Computed values

According to r²SCAN, tetragonal Zn2AuCaSi [#107] (-2.4% [100] uniaxial strain) has a density of electronic states g(E) within roughly 0.2 eV on either side of the Fermi level of 0.302 states/eV per atom, a strain-induced change in total energy of 4.291 meV per atom and a σ (uniaxial, tension positive) of -2.761 GPa.
According to HSE, LaAg4In2 [I4/mmm] has a density of electronic states g(E) within roughly 0.2 eV on either side of the Fermi level of 0.288 states/eV per atom.
At the HSE level, Mn2N [P63/mmc] (+3.6% biaxial strain in the (0001) plane, other dimensions held) shows a density of electronic states g(E) within roughly 0.2 eV on either side of the Fermi level of 0.471 states/eV per atom, a strain-induced change in total energy of 49.13 meV per atom and a half-trace of the in-plane stress tensor (compression negative) of 22.73 GPa.
At the HSE level, triclinic ZnK3F6 [#2] ((001) biaxial strain, ε = -1.5%) (remark: doubtful: a missing or small moment may come from starting with too little spin, or none) shows a density of electronic states g(E) within roughly 0.2 eV on either side of the Fermi level of 0.546 states/eV per atom.
At the SCAN level, hexagonal HfTe [#187] shows a density of electronic states g(E) within roughly 0.2 eV on either side of the Fermi level of 0.113 states/eV per atom.
According to r2SCAN-L, tetragonal Zr2LaSrO6 [#121] (keeping the SrLaTi2O6 lattice) has a density of electronic states g(E) within roughly 0.2 eV on either side of the Fermi level of 0.313 states/eV per atom.
At the HSE level, BaInGe [C2/m] shows a density of electronic states g(E) within roughly 0.2 eV on either side of the Fermi level of 0.104 states/eV per atom.
According to AM05, rhombohedral Al4NiLaGe2 [#166] ((0001) biaxial strain, ε = -2%) has a density of electronic states g(E) within roughly 0.2 eV on either side of the Fermi level of 0.233 states/eV per atom.
At the GGA-PBEsol level, trigonal Al3Ru2 [#164] shows a density of electronic states g(E) within roughly 0.2 eV on either side of the Fermi level of 0.374 states/eV per atom, a Drude ħω_p (rms average over x, y and z) of 3.783 eV, an in-plane Drude plasma frequency of 4.068 eV, a ρ0λ averaged over transport directions of 19.14 10⁻¹⁶ Ω m², a basal-plane resistivity scaling figure of merit (ρ0λ) of 16.95 10⁻¹⁶ Ω m² and a product of resistivity and electron mean free path along the c direction of 25.79 10⁻¹⁶ Ω m².
At the HSE level, B2 CoFe [Pm-3m] shows a density of electronic states g(E) within roughly 0.2 eV on either side of the Fermi level of 0.129 states/eV per atom, a near-EF spin polarization of 78.16 % and a largest atomic spin magnetic moment of 3.337 Bohr magnetons. In the lab, it shows an ordered moment of 2.9 μB (for Fe, ordered alloy, neutron diffraction and magnetometer).
At the mBEEF level, trigonal VTa2C3 [#164] shows a density of electronic states g(E) within roughly 0.2 eV on either side of the Fermi level of 0.381 states/eV per atom.
At the AM05 level, Hf2Ge [I4/mcm] (+1.5% shear strain between [001] and [110]) shows a density of electronic states g(E) within roughly 0.2 eV on either side of the Fermi level of 0.386 states/eV per atom.
According to WC, tetragonal IrRu2W [#123] has a density of electronic states g(E) within roughly 0.2 eV on either side of the Fermi level of 0.696 states/eV per atom and a mean Fermi speed of 4.913 10⁵ m/s.
According to r²SCAN, rhombohedral CuAgBa2 [#160] (biaxially strained by -3% in the (11-20) plane, cell otherwise fixed) has a density of electronic states g(E) within roughly 0.2 eV on either side of the Fermi level of 0.684 states/eV per atom, a mean Fermi speed of 3.681 10⁵ m/s, a strain-induced change in total energy of 9.173 meV per atom and a half-trace of the in-plane stress tensor (compression negative) of -1.327 GPa.
At the SG4 level, AlRh [I41/amd] shows a density of electronic states g(E) within roughly 0.2 eV on either side of the Fermi level of 0.820 states/eV per atom, a mean Fermi speed of 3.975 10⁵ m/s, a Drude ħω_p (rms average over x, y and z) of 5.460 eV, an in-plane Drude plasma frequency of 5.814 eV, a free-carrier plasma energy in the c direction of 4.674 eV and a ρ0λ averaged over transport directions of 7.755 10⁻¹⁶ Ω m².
According to r²SCAN, orthorhombic NiO2F [#20] has a density of electronic states g(E) within roughly 0.2 eV on either side of the Fermi level of 0.513 states/eV per atom.